We ran r2SCAN on a Sn-on-Ga substitution (10-fold site) in Ga4Ir2Sc in No. 166 (1-in-16 replacement) and found that its substitution energy E_sub is 0.68 eV.

We ran WC on SnTiBa2O6 in No. 225 and found that its average volume per atom is 13.4 Å3/atom.

When a (110) slab of InNi2Zr2 in No. 65 (11.3-Å-thick slab) is calculated with PBEsol, the surface energy per unit area is 2.09 J/m².

When a neutral S self-interstitial in Sr3SSe2 in No. 164 (24-atom supercell, elemental reference states) is calculated with rev-vdW-DF2 (remark: doubtful: it includes the strain energy of another functional's geometry), the formation energy E_f is 1.27 eV.

When NiSrSi2 in No. 11 is calculated with AM05, the average DOS within approximately ±0.4 eV of the Fermi level is 0.448 states/eV per atom.

When UBN in Cmcm is calculated with PBEsol+SOC, the average DOS within approximately ±0.2 eV of the Fermi level is 1.585 states/eV per atom.

We ran N12 on Mg4Ga3InZn8 in No. 2 (remark: doubtful: it includes the strain energy of another functional's geometry) and found that its mixing enthalpy with respect to C2/m Zn2GaMg and C2/m Zn2InMg is 5.363 meV per atom.

We ran PBEsol+DMFT on a vanadium-on-Pt substitution in 1T-platinum disulfide in No. 164 (x_V = 25%) and found that its largest long-lived d-shell local moment in the paramagnetic state is 1.907 μB and its largest equal-time local magnetic moment of any d shell is 2.474 μB.

We ran r²SCAN+SOC on the (110) surface of TaCo in Cmcm (4.2 Å film) (remark: doubtful: it includes the strain energy of another functional's geometry) and found that its surface energy per unit area is 2.66 J/m².

When Ir4La2Ge3Si in No. 21 is calculated with r2SCAN, the unit-cell parameter a is 6.035 angstrom, the cell length b is 6.041 angstrom and the cell parameter along the c axis is 10.13 angstrom.

When a neutral Pd-site vacancy in Pd2ZrMg in No. 123 (32-atom supercell, elemental reference states) is calculated with PET-OMAD-S (machine-learned potential), the formation energy E_f is 1.93 eV.

We ran r2SCAN on a neutral H self-interstitial in ScAgH4Cr2O10 in No. 2 (supercell of 36 atoms) and found that its largest atomic shift in the host crystal is 0.360 angstrom.

We ran r2SCAN on a (110) slab of GaPdY2 in No. 123 (12.4-Å-thick slab) and found that its work function Φ is 3.45 eV.

We ran HSE06 on a Ge-on-Si substitution in AlSc2Si2 in No. 12 (1-in-12 replacement) and found that its substitution energy E_sub is 0.10 eV.

When NiAs-type barium oxide in No. 194 is calculated with SevenNet-0+D3(BJ) (machine-learned potential), the enthalpy of formation is -2.63 eV/atom. In experiments on BaO (NaCl type, Fm-3m), the formation enthalpy is -553.5 kJ/mol (298 K).

When SnRhTe in No. 14 is calculated with vdW-DF3-opt2 (remark: doubtful: the gap is so narrow that the bands may be crossed or inverted), the calculated smallest direct gap is 0.402 eV.

When Si substituting for S in beta-GaS in P63/mmc (1 in 16) is calculated with DD-RSH-CAM (remark: doubtful), the calculated largest eigenvalue gap in the neighborhood of the Fermi level is 1.135 eV. Experiment gives undoped GaS (P63/mmc) a band gap of 2.5 eV.

When an Al-on-Bi substitution in rhombohedral bismuth selenide in No. 166 (1-in-14 replacement) is calculated with r²SCAN+rVV10, the unit-cell parameter a is 4.111 angstrom, the cell parameter along the c axis is 29.27 angstrom, the ⟨dNN⟩ (dopant site, 6-fold coordination) is 2.633 angstrom and the volumetric strain based on volume per atom is -1.637 %.

We ran vdW-DF3-opt2 on a (100) slab of BiSc2La2Sb in No. 107 (4.5-Å-thick slab) and found that its work function Φ is 3.34 eV.

We ran vdW-DF3-opt1 on GaAl2Ir2La2 in No. 12 and found that its enthalpy of formation is -0.76 eV/atom.

We ran r²SCAN+SOC on Ti2TaSi3 in No. 10 and found that its average DOS within approximately ±0.2 eV of the Fermi level is 0.545 states/eV per atom.

We ran r2SCAN on a (010) slab of SnCu2Ca2 in No. 15 (5.6-Å-thick slab) and found that its average DOS within approximately ±0.4 eV of the Fermi level is 0.542 states/eV per atom.

When GaNi8Pt2 in No. 12 is calculated with HSEsol, the net magnetic moment μ is 0.62 μB per atom.

When ZnTaTi2 in No. 123 is calculated with AM05, the average DOS within approximately ±0.2 eV of the Fermi level is 1.345 states/eV per atom and the mean magnitude of the group velocity on the Fermi surface is 2.810 10⁵ m/s.